* 4H-SiC (P63mc), Si on C's site next to vanadium (V, which isn't a vacancy) on Si's site, 4H polytype, charge +2, spin 1/2, on the hexagonal site of C and the hexagonal site of Si, about Cs symmetry, nucleus: Si with 4 C at 1.88 to 1.90 Å, 3.59 Å from the atom with the most spin, mean of 2 alike: PBEsol on HSE06 geometries site spin magnetisation (Voronoi-cell integration) 0.007 electrons
* monoclinic HfO2 (P21/c), In on Hf's site next to interstitial Cu, charge -1, spin 1/2, about C1 symmetry, nucleus: Hf with 7 O at 2.07 to 2.28 Å and 1 Cu at 2.69 Å, 2.69 Å from the atom with the most spin: PBEsol on HSE06 geometries (remark: this charge is never the stable one) site spin magnetisation (Voronoi-cell integration) 0.084 electrons